First-principles data

Calculations on SrCaMg2Zn2Ge4 (C222) with MS-B86bl (remark: doubtful) yield a density of electronic states g(E) within roughly 0.2 eV on either side of the Fermi level of 0.307 states/eV per atom.

With HSE, we obtain for BaSrRhH5 (Imm2) (+1.2% uniaxial strain along [100]) an E_strained − E_unstrained of 0.235 meV atom⁻¹ and a σ_uniaxial (tensile > 0) of 0.564 GPa.

With HSE06+D3, we obtain for C22H24S2 (P-1) a longest S–neighbour distance in the first coordination sphere of 1.734 Å.

Calculations on TiIr (Pmma) with WC yield a density of electronic states g(E) within roughly 0.4 eV on either side of the Fermi level of 0.817 states/eV per atom.

With SG4, we obtain for Sr2Pd2Ag (Immm) a volume of 24 Å³ per atom.

With GGA-PBEsol, we obtain for Mn2Fe3Al (P4/mmm) a magnetization M of 0.8 μ_B/atom.

Calculations on Zr4O2SbS (P-6m2) (+2.25% shear strain between [0001] and [1-100]) with r²SCAN yield a calculated Eg of 0.0 eV.

Calculations on FeIrNiGa (F-43m) with HSE (remark: doubtful) yield a ΔHf of -0.4 eV per atom.